an unbroken Si-O bond near the HfSiO<sub>4</sub>-on-Si(001) interface (0.1 Å into the Si from interface 1, the upper (001) face of Si against HfSiO4, total charge 0, reaction: Si-O + H2 → Si-H + H-O) was studied in DFT-r2SCAN (remark: one path at one site in one model; only H's modes are counted; not checked against measurements), where its zero-point energy contribution to the forward reaction barrier for hydrogen (¹H) equals 0.033 eV, its ZPE correction to the forward barrier (D) equals 0.024 eV, its ΔE<sub>ZPE</sub>,rev (H) equals -0.115 eV, its ZPE correction to the reverse activation energy (D) equals -0.081 eV, its ΔE<sub>ZPE</sub> (reaction, H) equals 0.148 eV and its reaction-energy shift from zero-point motion for ²H equals 0.105 eV.
Within ωB97M-V//ωB97X-D3(BJ), the gas-phase protolysis Si(CH3)3(N(CH3)2) + CH3C(O)OH → Si(CH3)3(OC(CH3)(O)) + HN(CH3)2 is found to have an Eckart tunnelling correction κ for the highest-energy TS at 100 °C of 1, an Eckart tunnelling correction κ for the highest-energy TS at 200 °C of 1, an Eckart tunnelling correction κ for the highest-energy TS at 300 °C of 1 and an Eckart tunnelling correction κ for the highest-energy TS at 400 °C of 1.
Within BEEF-vdW on rev-vdW-DF2 geometries, an ordered monolayer of the alcohol C18H38O (R-OH → RO* + H*, R = octadecyl, H* on a surface anion) on bare tetragonal SrTiO3(001), TiO2-ended (remark: not checked against measurements; a small difference, which magnifies errors; at one density or more, protons moved, so the layer isn't quite the equation's product) is found to have an incremental reaction energy per added molecule (3.30 → 4.95 nm⁻², negative if exothermic) of -1.8 eV.
An O atom (bonded to 4 In at 2.18 to 2.23 Å) in non-crystalline In-Ga oxide of metal composition In:Ga = 3:1 (no defects, quench #7) was studied in r2SCAN with semicore states (remark: such values missed their lab check; a learned potential made the glass), where its ¹⁷O quadrupolar coupling constant C_Q equals 2.61 MHz.